{"formula": "ordered Sn0.75Ge0.25O", "sg": "C2/m", "case": "+3% uniaxial strain along [001]", "xc": "mBJ", "hole effective mass (harmonic mean over directions) [m_0]": 2.385}